Calculated properties

| Crystal | Space group | System | Functional | Ionization potential [eV] | experiment |
|---|---|---|---|---|---|
| rock-salt AgCl(110) slab | Fm-3m, cubic | terminated by AgCl over AgCl, from the bulk band edges | HSE06 | 7.16 | AgCl (Fm-3m): ionisation energy 6 eV (photoemission threshold) |
| Ca₃In₂P₄(100) slab | Pnnm, orthorhombic | terminated by a half-occupied layer of Ca over In, from the bulk band edges | HSE06 | 3.76 | - |